{"formula": "O vacancy in the near-interface region of SiO2 on polar-face 4H-SiC", "case": "4.0 Å into the amorphous SiO2 from interface 1, the Si face, (0001), of 4H-SiC against SiO2, at a site bonded to 2 Si", "xc": "TASK", "remark": "one site in one model; shallow levels aren't counted", "stable charge across the gap of 4H-SiC [e]": 0.00}